Calculated properties

Ag1 Co6 Cu1 (Pmm2) (under 10 GPa) was studied in r2SCAN+rVV10, where its magnetic moment per atom equals 1.39 μB per atom. Cu2 Fe4 Ta1 Ti5 (I4/mmm) was studied in MACE-MPA-0 (machine-learned potential) (remark: without LO-TO splitting), where its maximum zone-center phonon frequency (no LO-TO splitting) equals 275 cm⁻¹. Pt5Co2Sn (I4/mmm) (on the lattice of Ni5Co2Sn) was studied in LDA, where its N(E) within ~0.2 eV of EF equals 0.773 states/eV per atom, its spin polarization near the Fermi level equals -25.42 % and its maximum site-projected spin moment equals 1.329 μ_B. Within vdW-DF, Al3 Cu2 Rh1 Sc3 (P6̄2m) is found to have a N(E) within ~0.2 eV of EF of 0.851 states/eV per atom. Bi1 S4 Sb1 (P1) (ordered, space group P1, 60% unlike pairs) was studied in r2SCAN+D3(BJ), where its D_calc equals 5.321 g/cm³, its avg. NN distance rNN equals 2.379 angstrom, its unit-cell parameter a equals 7.937 angstrom, its lattice parameter b equals 8.047 angstrom and its c equals 9.522 angstrom. C1 Hf4 Mo1 N4 (I4mm) was studied in PBEsol+DMFT, where its largest long-lived d-shell local moment in the paramagnetic state equals 0.369 μ_B, its maximum instantaneous local moment of a d shell equals 1.665 μ_B and its quasiparticle mass enhancement equals 1.198. Within r2SCAN+D3(BJ), As2Se3 (C2/m) (at 1.5 GPa) is found to have a hole effective mass (harmonic mean over directions) of 0.301 m₀. Within optB88-vdW, ordered SnHgSe₀.₅Te₁.₅ (R3̄m) is found to have a N(E) within ~0.2 eV of EF of 0.297 states/eV per atom. Pd2 Si3 Zr1 (I4/mmm) was studied in PBEsol, where its atomic volume equals 15.9 Å³/atom. Ba2 F8 Ge1 (C2/m) was studied in PBEsol, where its atomic volume equals 17.2 Å³/atom. LiLuS2 (R-3m) (-3% biaxial strain in the (0001) plane) was studied in TM, where its theoretical direct band gap equals 2.836 eV. Hf3 In6 Rh4 Sc3 (Amm2) was studied in r2SCAN, where its atomic volume equals 19.6 Å³/atom. VRh (Cmmm) was studied in MGGAC, where its N(E) within ~0.2 eV of EF equals 0.562 states/eV per atom and its avg. Fermi velocity vF equals 3.345 10⁵ m/s. Within PBEsol, Mn2 Ru1 V1 (P4/mmm) (remark: not the ground state) is found to have a min. optical phonon freq. at Γ (imag. as negative) of 150.7 cm⁻¹. BaIn2O4 (P21/m) was studied in SevenNet-0 (machine-learned potential), where its formation energy equals -1.94 eV atom⁻¹. Mo2 U1 (Cmcm) was studied in LDA, where its formation energy equals 0.33 eV atom⁻¹.